Sn3Te2S2 (space group C2/m) / rev-vdW-DF2 / E$_{form}$: -0.34 eV atom⁻¹
Ag2GeS2Se (space group Cmc21) / PET-OMat-S (machine-learned potential) / E$_{form}$: -0.23 eV atom⁻¹
Ga$_{2}$Pt$_{4}$Sr (space group P4$_{2}$/mnm, tetragonal) / MACE-MPA-0 (machine-learned potential) / E$_{form}$: -0.74 eV atom⁻¹
AuScBaS$_{3}$ (space group Cmcm, orthorhombic) / PET-MAD-S 1.6 (machine-learned potential) / E$_{form}$: -1.75 eV atom⁻¹
Ru2Ni (space group Cmcm) / mBEEF (remark: doubtful: it includes the strain energy of another functional's geometry) / E$_{form}$: 0.07 eV atom⁻¹
ordered In$_{0.2}$Ga$_{0.8}$As (space group Cm, monoclinic) / BEEF-vdW (remark: doubtful: it includes the strain energy of another functional's geometry) / E$_{form}$: -0.30 eV atom⁻¹
Na2PbGeCl6 (space group R3) / rVV10 (remark: doubtful: it includes the strain energy of another functional's geometry) / E$_{form}$: -1.50 eV atom⁻¹
In2Te3 (space group P1), sheet, 1 layer / OFR2 (remark: doubtful: it includes the strain energy of another functional's geometry) / E$_{form}$: -0.30 eV atom⁻¹
PbZnTe2 (space group R3m), sheet, 1 layer / rVV10 / E$_{form}$: -0.14 eV atom⁻¹
TaZrHfS$_{6}$ (space group P312, trigonal), atomically thin sheet, layer count 1 / rVV10 / E$_{form}$: -1.39 eV atom⁻¹
SnMg$_{2}$SrSi (space group I4mm, tetragonal) / DFT (PBEsol) / E$_{form}$: -0.40 eV atom⁻¹
NaPSe$_{3}$ (space group C2/m, monoclinic) / WC (remark: doubtful: it includes the strain energy of another functional's geometry) / E$_{form}$: -0.39 eV atom⁻¹